Relaxed structures from a DFT study of V on Si's site at the perfect 60° dislocation in Si (Fd-3m)

They can include metastable forms and reference structures, such as a clean host or a free molecule. Learned potentials proposed many of the starting structures, and made any amorphous part.

The defect in the dipole's cell (Si575V, net moment 2.3 μB), relaxed in r2SCAN:
576
Lattice="18.2425 -18.9558 -1.0481 21.6862 18.9558 0.6063 0 0 15.3992" pbc="T T T"
Si 23.817 -0.402 -0.185
Si 25.952 0.458 -0.196
Si 17.623 -2.761 -0.064
Si 19.824 -16.2 0.009
Si 22.109 -15.402 0.021
Si 20.047 -6.724 0.049
Si 22.258 -5.927 0.046
Si 15.473 -3.597 0.004
Si 22.086 -3.56 -0.03
Si 24.287 -2.744 -0.013
Si 15.477 -15.435 0.062
Si 15.635 -13.084 0.134
Si 22.275 -13.033 0.07
Si 17.84 -12.253 0.087
Si 24.548 -12.269 0.111
Si 17.889 -9.892 0.105
Si 24.596 -9.874 0.107
Si 20.1 -9.088 0.08
Si 13.499 -6.834 0.143
Si 26.844 -6.645 0.117
Si 15.641 -5.95 0.084
Si 29.092 -3.309 0.12
Si 11.298 -3.178 0.139
Si 13.539 -9.152 0.172
Si 26.852 -9.072 0.165
Si 29.102 -5.763 0.178
Si 11.34 -9.883 0.342
Si 31.55 -2.642 0.34
Si 10.893 -0.93 0.328
Si 32.231 -0.329 0.443
Si 9.129 -6.142 0.479
Si 38.804 -0.424 0.515
Si 34.505 0.394 0.515
Si 6.914 -6.785 0.603
Si 9.145 -3.857 0.587
Si 34.944 2.73 0.726
Si 4.996 -2.745 0.755
Si 30.792 3.839 0.89
Si 33.023 6.768 0.877
Si 5.438 -0.41 0.968
Si 7.711 0.312 1.037
Si 1.151 0.412 0.974
Si 30.808 6.124 1.002
Si 29.047 0.905 1.14
Si 8.401 2.62 1.132
Si 28.597 9.866 1.139
Si 28.639 3.153 1.334
Si 10.842 3.291 1.341
Si 10.841 5.743 1.296
Si 26.438 6.816 1.336
Si 13.091 9.046 1.322
Si 26.398 9.134 1.308
Si 24.304 13.068 1.348
Si 17.674 5.913 1.433
Si 24.292 5.941 1.398
Si 13.098 6.626 1.365
Si 19.886 6.71 1.432
Si 19.835 9.074 1.402
Si 15.344 9.861 1.377
Si 22.046 9.88 1.376
Si 22.097 12.24 1.395
Si 15.391 12.257 1.371
Si 17.668 13.019 1.416
Si 24.464 15.42 1.42
Si 15.621 2.725 1.494
Si 22.307 2.748 1.543
Si 17.829 3.547 1.514
Si 24.456 3.59 1.478
Si 17.862 15.387 1.478
Si 20.138 16.187 1.484
Si 13.973 -0.456 1.671
Si 20.535 -0.412 1.725
Si 27.181 -0.299 1.744
Si 16.112 0.389 1.66
Si 22.714 0.405 1.732
Si 18.755 -15.4 1.944
Si 18.746 -3.569 1.879
Si 25.542 -3.497 1.934
Si 14.372 -2.806 1.921
Si 20.929 -2.761 1.87
Si 16.518 -16.239 1.968
Si 18.929 -13.04 2.001
Si 21.168 -12.238 1.995
Si 21.221 -9.87 2.005
Si 16.794 -9.1 2.035
Si 23.459 -9.08 2.021
Si 16.736 -6.746 2.01
Si 23.421 -6.699 1.983
Si 18.921 -5.93 1.965
Si 25.656 -5.883 2.02
Si 12.361 -3.908 2.044
Si 27.791 -2.615 1.989
Si 14.573 -12.265 2.066
Si 14.61 -9.928 2.094
Si 27.975 -9.919 2.11
Si 30.227 -6.618 2.134
Si 12.435 -6.19 2.12
Si 32.519 -5.88 2.245
Si 10.236 -9.164 2.304
Si 32.64 -3.493 2.282
Si 34.992 -2.764 2.348
Si 31.168 0.704 2.264
Si 10.23 -6.864 2.365
Si 35.501 -0.432 2.438
Si 8.129 -2.95 2.546
Si 37.77 0.379 2.455
Si 5.867 -5.963 2.551
Si 5.944 -3.638 2.649
Si 33.95 3.611 2.667
Si 10.848 -0.897 2.773
Si 31.746 2.93 2.758
Si 34.053 5.941 2.774
Si 2.196 -0.397 2.9
Si 4.482 0.406 2.936
Si 8.57 -0.668 2.957
Si 4.955 2.744 2.994
Si 29.715 6.826 2.975
Si 29.697 9.128 3.037
Si 7.301 3.467 3.059
Si 7.421 5.858 3.093
Si 27.55 6.043 3.242
Si 9.71 6.601 3.197
Si 11.965 9.902 3.222
Si 25.309 9.934 3.226
Si 12.149 2.625 3.321
Si 14.287 5.872 3.31
Si 16.52 6.691 3.347
Si 23.186 6.734 3.318
Si 16.481 9.072 3.311
Si 23.134 9.087 3.294
Si 18.721 9.858 3.328
Si 18.775 12.227 3.338
Si 25.347 12.261 3.259
Si 21.016 13.029 3.333
Si 25.558 2.794 3.416
Si 14.398 3.491 3.386
Si 21.173 3.558 3.446
Si 27.649 3.718 3.367
Si 21.004 5.917 3.363
Si 21.205 15.389 3.397
Si 23.445 16.22 3.375
Si 12.69 0.307 3.501
Si 18.989 2.748 3.461
Si 17.217 -0.424 3.626
Si 19.38 0.401 3.619
Si 23.925 -0.391 3.678
Si 26.096 0.484 3.676
Si 15.479 -3.603 3.848
Si 22.107 -3.553 3.811
Si 17.624 -2.768 3.79
Si 24.326 -2.74 3.832
Si 19.822 -16.197 3.859
Si 15.461 -15.435 3.899
Si 22.104 -15.394 3.87
Si 22.273 -13.028 3.919
Si 17.839 -12.254 3.934
Si 20.101 -9.086 3.928
Si 20.05 -6.72 3.895
Si 15.639 -5.958 3.939
Si 22.264 -5.922 3.895
Si 11.221 -2.997 3.853
Si 15.628 -13.08 3.972
Si 24.546 -12.265 3.958
Si 17.889 -9.892 3.953
Si 24.594 -9.872 3.956
Si 26.85 -9.073 4.016
Si 13.511 -6.875 4.047
Si 26.839 -6.647 3.971
Si 29.092 -5.762 4.034
Si 29.076 -3.312 3.978
Si 13.542 -9.185 4.052
Si 11.336 -9.908 4.197
Si 31.505 -2.645 4.193
Si 32.056 -0.308 4.209
Si 9.138 -6.096 4.317
Si 34.401 0.404 4.326
Si 6.925 -6.757 4.445
Si 9.138 -3.798 4.413
Si 38.808 -0.43 4.367
Si 5.025 -2.747 4.621
Si 34.919 2.73 4.56
Si 33.012 6.74 4.735
Si 1.135 0.417 4.817
Si 30.799 3.779 4.767
Si 5.542 -0.421 4.857
Si 30.798 6.077 4.864
Si 7.884 0.292 4.974
Si 8.436 2.628 4.993
Si 28.6 9.891 4.983
Si 26.426 6.856 5.131
Si 26.395 9.166 5.128
Si 10.858 3.3 5.199
Si 10.848 5.75 5.15
Si 24.292 5.949 5.236
Si 13.099 6.637 5.212
Si 13.087 9.063 5.168
Si 15.344 9.862 5.228
Si 22.048 9.878 5.228
Si 22.101 12.239 5.248
Si 15.389 12.256 5.228
Si 24.312 13.063 5.21
Si 15.612 2.721 5.342
Si 28.715 2.976 5.326
Si 24.444 3.598 5.319
Si 17.672 5.908 5.285
Si 19.886 6.706 5.285
Si 19.836 9.071 5.254
Si 17.665 13.016 5.265
Si 17.836 15.383 5.316
Si 24.486 15.418 5.283
Si 20.121 16.184 5.324
Si 22.298 2.753 5.383
Si 17.826 3.54 5.366
Si 13.842 -0.502 5.495
Si 16.009 0.374 5.496
Si 22.708 0.409 5.543
Si 20.543 -0.413 5.55
Si 18.749 -3.573 5.725
Si 20.929 -2.762 5.707
Si 27.242 -0.321 5.676
Si 16.503 -16.235 5.81
Si 18.747 -15.404 5.792
Si 21.165 -12.241 5.847
Si 23.417 -6.703 5.836
Si 18.929 -5.931 5.815
Si 12.289 -3.74 5.808
Si 25.537 -3.506 5.796
Si 14.375 -2.81 5.76
Si 18.924 -13.043 5.851
Si 14.591 -12.278 5.921
Si 21.217 -9.872 5.856
Si 16.799 -9.098 5.885
Si 23.456 -9.084 5.873
Si 16.745 -6.743 5.86
Si 12.387 -6.064 5.936
Si 25.653 -5.889 5.878
Si 27.791 -2.643 5.859
Si 14.628 -9.952 5.954
Si 27.975 -9.913 5.963
Si 30.223 -6.606 5.997
Si 10.239 -9.146 6.144
Si 32.515 -5.869 6.096
Si 32.632 -3.477 6.138
Si 10.221 -6.844 6.205
Si 34.985 -2.759 6.193
Si 31.367 0.647 6.228
Si 35.459 -0.421 6.251
Si 37.748 0.382 6.285
Si 5.884 -5.959 6.407
Si 8.191 -2.95 6.421
Si 29.088 0.877 6.412
Si 5.989 -3.629 6.514
Si 33.994 3.619 6.531
Si 31.808 2.93 6.634
Si 34.07 5.945 6.63
Si 2.176 -0.393 6.726
Si 4.443 0.418 6.744
Si 4.954 2.749 6.835
Si 29.707 6.847 6.814
Si 8.772 -0.725 6.915
Si 7.301 3.482 6.899
Si 7.42 5.869 6.938
Si 29.7 9.146 6.877
Si 9.709 6.609 7.046
Si 27.574 3.889 7.133
Si 27.502 6.171 7.06
Si 23.142 9.085 7.146
Si 11.964 9.91 7.074
Si 25.327 9.91 7.086
Si 25.365 12.247 7.116
Si 12.152 2.594 7.18
Si 25.547 2.81 7.244
Si 14.395 3.481 7.236
Si 14.284 5.864 7.156
Si 21.013 5.915 7.214
Si 16.516 6.687 7.196
Si 23.198 6.731 7.17
Si 16.478 9.068 7.161
Si 18.717 9.856 7.176
Si 18.77 12.225 7.187
Si 21.01 13.026 7.18
Si 21.195 15.386 7.234
Si 23.429 16.224 7.211
Si 18.994 2.747 7.311
Si 21.18 3.554 7.3
Si 17.218 -0.42 7.442
Si 12.753 0.28 7.423
Si 19.395 0.399 7.45
Si 23.81 -0.4 7.507
Si 25.938 0.473 7.482
Si 17.623 -2.762 7.633
Si 19.824 -16.201 7.706
Si 22.109 -15.402 7.719
Si 20.047 -6.724 7.748
Si 22.258 -5.926 7.747
Si 15.473 -3.598 7.702
Si 22.081 -3.561 7.65
Si 24.28 -2.743 7.669
Si 15.476 -15.436 7.762
Si 15.634 -13.084 7.833
Si 22.275 -13.033 7.769
Si 17.84 -12.253 7.786
Si 24.548 -12.269 7.811
Si 17.889 -9.893 7.804
Si 24.595 -9.874 7.809
Si 20.099 -9.088 7.78
Si 13.499 -6.834 7.843
Si 26.842 -6.644 7.828
Si 15.641 -5.951 7.783
Si 11.299 -3.178 7.84
Si 13.539 -9.152 7.872
Si 26.851 -9.071 7.87
Si 29.095 -5.754 7.905
Si 29.069 -3.296 7.862
Si 11.34 -9.883 8.041
Si 10.894 -0.93 8.029
Si 31.533 -2.641 8.074
Si 9.129 -6.141 8.179
Si 38.803 -0.425 8.207
Si 32.224 -0.331 8.152
Si 34.5 0.393 8.22
Si 6.915 -6.785 8.304
Si 9.146 -3.857 8.289
Si 34.943 2.728 8.427
Si 4.996 -2.745 8.454
Si 30.791 3.839 8.591
Si 33.022 6.767 8.577
Si 5.439 -0.41 8.666
Si 7.712 0.312 8.736
Si 1.151 0.412 8.669
Si 30.808 6.124 8.701
Si 8.402 2.62 8.831
Si 28.597 9.866 8.839
Si 29.035 0.902 8.861
Si 28.639 3.153 9.038
Si 10.843 3.291 9.04
Si 10.842 5.744 8.995
Si 26.438 6.816 9.037
Si 13.09 9.049 9.011
Si 26.398 9.134 9.008
Si 24.304 13.068 9.047
Si 17.675 5.912 9.133
Si 24.293 5.938 9.096
Si 13.097 6.627 9.055
Si 19.887 6.709 9.131
Si 19.835 9.073 9.101
Si 15.342 9.863 9.075
Si 22.047 9.878 9.075
Si 22.097 12.238 9.094
Si 15.386 12.261 9.08
Si 17.665 13.02 9.112
Si 24.464 15.419 9.118
Si 15.622 2.724 9.194
Si 22.307 2.748 9.241
Si 17.831 3.546 9.214
Si 24.457 3.587 9.175
Si 17.852 15.388 9.156
Si 20.132 16.187 9.168
Si 13.975 -0.456 9.371
Si 20.534 -0.412 9.422
Si 27.131 -0.271 9.413
Si 16.114 0.388 9.36
Si 22.711 0.405 9.429
Si 18.757 -15.401 9.642
Si 18.749 -3.568 9.575
Si 25.502 -3.49 9.612
Si 14.375 -2.806 9.621
Si 20.933 -2.761 9.563
Si 16.523 -16.239 9.665
Si 18.929 -13.04 9.7
Si 21.167 -12.239 9.695
Si 21.22 -9.87 9.704
Si 16.795 -9.099 9.734
Si 23.456 -9.08 9.722
Si 16.737 -6.745 9.709
Si 23.423 -6.698 9.685
Si 18.922 -5.929 9.665
Si 25.655 -5.878 9.729
Si 12.363 -3.908 9.745
Si 27.69 -2.552 9.675
Si 14.573 -12.264 9.765
Si 14.611 -9.927 9.794
Si 27.976 -9.921 9.812
Si 12.436 -6.19 9.82
Si 30.225 -6.641 9.852
Si 10.236 -9.164 10.004
Si 32.514 -5.874 9.952
Si 32.672 -3.484 10.002
Si 35.011 -2.767 10.035
Si 31.171 0.697 9.982
Si 10.23 -6.864 10.066
Si 35.514 -0.432 10.136
Si 37.778 0.379 10.15
Si 8.128 -2.949 10.247
Si 5.866 -5.963 10.251
Si 5.943 -3.637 10.349
Si 33.95 3.61 10.369
Si 10.848 -0.897 10.474
Si 31.745 2.928 10.458
Si 34.053 5.94 10.474
Si 2.194 -0.397 10.596
Si 4.48 0.405 10.634
Si 8.57 -0.668 10.657
Si 4.954 2.743 10.693
Si 29.715 6.826 10.675
Si 29.697 9.128 10.736
Si 7.3 3.466 10.758
Si 7.42 5.856 10.792
Si 27.549 6.044 10.943
Si 9.709 6.601 10.896
Si 11.972 9.892 10.911
Si 25.309 9.935 10.926
Si 12.149 2.625 11.021
Si 14.286 5.875 11.005
Si 16.52 6.692 11.045
Si 23.189 6.73 11.019
Si 16.48 9.072 11.009
Si 23.135 9.084 10.995
Si 18.72 9.86 11.025
Si 18.773 12.229 11.035
Si 25.346 12.261 10.959
Si 21.014 13.029 11.029
Si 25.553 2.796 11.118
Si 14.398 3.493 11.083
Si 21.175 3.558 11.147
Si 27.645 3.719 11.068
Si 21.004 5.917 11.064
Si 21.198 15.39 11.088
Si 23.44 16.22 11.07
Si 12.691 0.307 11.2
Si 18.991 2.748 11.161
Si 17.219 -0.423 11.327
Si 19.384 0.4 11.32
Si 23.917 -0.389 11.377
Si 26.083 0.491 11.376
Si 15.484 -3.602 11.548
Si 22.1 -3.551 11.51
Si 17.631 -2.767 11.491
Si 24.311 -2.739 11.528
Si 19.821 -16.2 11.558
Si 15.475 -15.425 11.598
Si 22.101 -15.398 11.569
Si 22.268 -13.034 11.618
Si 17.843 -12.25 11.633
Si 20.102 -9.084 11.628
Si 20.052 -6.719 11.594
Si 15.64 -5.957 11.638
Si 22.264 -5.92 11.595
Si 11.221 -2.997 11.553
Si 15.634 -13.073 11.671
Si 24.54 -12.274 11.657
Si 17.891 -9.889 11.653
Si 24.587 -9.886 11.655
Si 26.835 -9.086 11.715
Si 13.512 -6.874 11.747
Si 26.845 -6.671 11.671
Si 29.091 -5.803 11.748
V 29.122 -3.27 11.653
Si 13.543 -9.185 11.751
Si 11.337 -9.908 11.897
Si 31.61 -2.601 11.93
Si 32.134 -0.293 11.915
Si 9.138 -6.096 12.017
Si 34.44 0.432 12.028
Si 6.924 -6.757 12.145
Si 9.138 -3.798 12.112
Si 38.81 -0.431 12.065
Si 5.02 -2.746 12.321
Si 34.939 2.746 12.261
Si 33.012 6.74 12.435
Si 1.136 0.416 12.515
Si 30.798 3.779 12.466
Si 5.539 -0.422 12.557
Si 30.799 6.077 12.563
Si 7.881 0.291 12.673
Si 8.434 2.627 12.692
Si 28.6 9.89 12.683
Si 10.848 5.749 12.85
Si 26.425 6.856 12.831
Si 26.394 9.167 12.828
Si 10.858 3.3 12.899
Si 24.293 5.946 12.941
Si 13.099 6.636 12.91
Si 13.089 9.058 12.866
Si 15.344 9.861 12.926
Si 22.047 9.879 12.927
Si 22.098 12.24 12.947
Si 15.392 12.254 12.926
Si 24.309 13.064 12.909
Si 15.611 2.724 13.042
Si 28.715 2.971 13.022
Si 24.446 3.592 13.028
Si 17.671 5.909 12.984
Si 19.885 6.707 12.985
Si 19.834 9.073 12.953
Si 17.666 13.016 12.963
Si 17.845 15.382 13.013
Si 24.479 15.419 12.982
Si 20.125 16.183 13.022
Si 22.299 2.753 13.085
Si 17.827 3.541 13.065
Si 13.843 -0.501 13.195
Si 16.01 0.376 13.196
Si 22.71 0.41 13.247
Si 20.546 -0.413 13.255
Si 18.754 -3.571 13.43
Si 20.936 -2.761 13.415
Si 27.223 -0.323 13.38
Si 16.508 -16.234 13.511
Si 18.75 -15.404 13.493
Si 21.164 -12.242 13.547
Si 23.418 -6.705 13.535
Si 18.93 -5.93 13.515
Si 12.29 -3.74 13.507
Si 25.504 -3.507 13.503
Si 14.377 -2.81 13.459
Si 18.925 -13.043 13.551
Si 14.592 -12.277 13.621
Si 21.216 -9.874 13.555
Si 16.801 -9.097 13.585
Si 23.454 -9.087 13.571
Si 16.746 -6.742 13.56
Si 12.387 -6.064 13.635
Si 25.651 -5.892 13.568
Si 27.722 -2.637 13.564
Si 14.629 -9.951 13.654
Si 27.977 -9.916 13.659
Si 30.233 -6.642 13.683
Si 10.239 -9.146 13.843
Si 32.52 -5.867 13.792
Si 32.705 -3.473 13.836
Si 10.221 -6.844 13.904
Si 35.027 -2.762 13.911
Si 31.378 0.649 13.916
Si 35.478 -0.419 13.952
Si 37.759 0.383 13.988
Si 5.883 -5.958 14.106
Si 8.189 -2.949 14.12
Si 29.091 0.864 14.09
Si 5.986 -3.628 14.213
Si 33.996 3.622 14.23
Si 31.809 2.93 14.333
Si 34.071 5.947 14.33
Si 2.173 -0.393 14.428
Si 4.441 0.417 14.445
Si 4.953 2.748 14.535
Si 29.707 6.846 14.514
Si 8.771 -0.725 14.614
Si 7.3 3.481 14.599
Si 7.419 5.866 14.637
Si 29.7 9.146 14.576
Si 9.709 6.607 14.746
Si 27.573 3.886 14.83
Si 27.502 6.168 14.758
Si 23.14 9.086 14.846
Si 11.975 9.892 14.784
Si 25.326 9.911 14.786
Si 25.364 12.248 14.815
Si 12.151 2.594 14.879
Si 14.393 3.484 14.936
Si 14.282 5.868 14.858
Si 21.012 5.916 14.915
Si 16.516 6.687 14.896
Si 23.197 6.733 14.87
Si 16.478 9.067 14.86
Si 18.716 9.857 14.876
Si 18.771 12.226 14.887
Si 21.01 13.027 14.88
Si 21.19 15.388 14.938
Si 23.425 16.224 14.913
Si 18.994 2.748 15.011
Si 25.551 2.801 14.959
Si 21.18 3.555 15
Si 17.218 -0.419 15.144
Si 12.752 0.281 15.123
Si 19.395 0.4 15.151
